Fe2CoB2 in Immm, no. 71, at 5 GPa / PBEsol+DMFT / largest paramagnetic-state d-shell local moment at long times 0.849 μ_B / highest instantaneous on-site magnetic moment of the d electrons 1.915 μ_B / effective mass enhancement 1.993
TiGe in Cmmm, no. 65, on the lattice of TiSi / PBEsol+DMFT / largest paramagnetic-state d-shell local moment at long times 0.088 μ_B / highest instantaneous on-site magnetic moment of the d electrons 1.611 μ_B / effective mass enhancement 1.139
Ruddlesden–Popper Sr3V2O7, at 3 GPa / PBEsol+DMFT / largest paramagnetic-state d-shell local moment at long times 0.460 μ_B / highest instantaneous on-site magnetic moment of the d electrons 1.575 μ_B / effective mass enhancement 1.728
MnPb4 in Fmmm, no. 69 / PBEsol+DMFT (remark: not the ground state) / largest paramagnetic-state d-shell local moment at long times 3.324 μ_B / highest instantaneous on-site magnetic moment of the d electrons 3.494 μ_B
CrMoP2 in P-3m1, no. 164 / PBEsol+DMFT / largest paramagnetic-state d-shell local moment at long times 0.424 μ_B / highest instantaneous on-site magnetic moment of the d electrons 1.971 μ_B / effective mass enhancement 1.325
PtIr2NiGe4 in Pm, no. 6 / PBEsol+DMFT / largest paramagnetic-state d-shell local moment at long times 0.022 μ_B / highest instantaneous on-site magnetic moment of the d electrons 0.996 μ_B / effective mass enhancement 1.056
MnCo2Al in Fm-3m, -0.8% biaxial strain in the (110) plane / PBEsol+DMFT / largest paramagnetic-state d-shell local moment at long times 3.147 μ_B / highest instantaneous on-site magnetic moment of the d electrons 3.389 μ_B
MgLa2CrO6 in R-3 / PBEsol+DMFT / largest paramagnetic-state d-shell local moment at long times 1.940 μ_B / highest instantaneous on-site magnetic moment of the d electrons 2.282 μ_B
Ti8CoPd3 in P4/mmm, no. 123 / PBEsol+DMFT / largest paramagnetic-state d-shell local moment at long times 0.344 μ_B / highest instantaneous on-site magnetic moment of the d electrons 1.667 μ_B / effective mass enhancement 1.263
Ti2Ta2CoAl7 in Imm2, -0.5% biaxial strain in the (001) plane / PBEsol+DMFT / largest paramagnetic-state d-shell local moment at long times 0.382 μ_B / highest instantaneous on-site magnetic moment of the d electrons 1.633 μ_B / effective mass enhancement 1.268
KVSe2 in P63/mmc, no. 194 / PBEsol+DMFT / largest paramagnetic-state d-shell local moment at long times 0.392 μ_B / highest instantaneous on-site magnetic moment of the d electrons 2.011 μ_B
MnCoPd2Pt8 in I4mm, no. 107 / PBEsol+DMFT / largest paramagnetic-state d-shell local moment at long times 3.965 μ_B / highest instantaneous on-site magnetic moment of the d electrons 4.065 μ_B
MgMnCu4Al2 in P4/mmm, on the lattice of MgMnCu4Zn2 / PBEsol+DMFT / largest paramagnetic-state d-shell local moment at long times 3.317 μ_B / highest instantaneous on-site magnetic moment of the d electrons 3.498 μ_B
NbMn2Ga in Fm-3m / PBEsol+DMFT / largest paramagnetic-state d-shell local moment at long times 1.755 μ_B / highest instantaneous on-site magnetic moment of the d electrons 2.612 μ_B / effective mass enhancement 3.379
TaNb2MoC4 in Cm, no. 8, +5.4% shear strain between [100] and [010] / PBEsol+DMFT / largest paramagnetic-state d-shell local moment at long times 0.079 μ_B / highest instantaneous on-site magnetic moment of the d electrons 1.731 μ_B / effective mass enhancement 1.061
Fe2Co5Ni5 in C2/m, no. 12 / PBEsol+DMFT / largest paramagnetic-state d-shell local moment at long times 2.177 μ_B / highest instantaneous on-site magnetic moment of the d electrons 2.550 μ_B
Lu3Ru2Al in P4/mmm / PBEsol+DMFT / largest paramagnetic-state d-shell local moment at long times 0.069 μ_B / highest instantaneous on-site magnetic moment of the d electrons 1.443 μ_B / effective mass enhancement 1.064
Ti3Ir in Fm-3m, no. 225 / PBEsol+DMFT (remark: not the ground state) / largest paramagnetic-state d-shell local moment at long times 0.719 μ_B / highest instantaneous on-site magnetic moment of the d electrons 1.793 μ_B / effective mass enhancement 1.440
V2Re7 in P-3m1 / PBEsol+DMFT / largest paramagnetic-state d-shell local moment at long times 0.119 μ_B / highest instantaneous on-site magnetic moment of the d electrons 1.754 μ_B / effective mass enhancement 1.063
Ca2MgRhO6 in R-3, -3.6% biaxial strain in the (0001) plane, other dimensions held / PBEsol+DMFT (remark: not the ground state) / largest paramagnetic-state d-shell local moment at long times 1.065 μ_B / highest instantaneous on-site magnetic moment of the d electrons 1.820 μ_B
V3Re3Sb2 in R32, no. 155 / PBEsol+DMFT / largest paramagnetic-state d-shell local moment at long times 0.210 μ_B / highest instantaneous on-site magnetic moment of the d electrons 1.871 μ_B / effective mass enhancement 1.189
HfZnMn in I4mm, no. 107 / PBEsol+DMFT / largest paramagnetic-state d-shell local moment at long times 1.605 μ_B / highest instantaneous on-site magnetic moment of the d electrons 2.450 μ_B / effective mass enhancement 2.695
FeRhCu in P4/nmm, no. 129, on the lattice of FeRhPd / PBEsol+DMFT / largest paramagnetic-state d-shell local moment at long times 2.466 μ_B / highest instantaneous on-site magnetic moment of the d electrons 2.736 μ_B
ordered TiTe0.5Se0.5 in P-6m2, no. 187, on the lattice of Zr2TeSe / PBEsol+DMFT / largest paramagnetic-state d-shell local moment at long times 0.449 μ_B / highest instantaneous on-site magnetic moment of the d electrons 1.765 μ_B / effective mass enhancement 1.524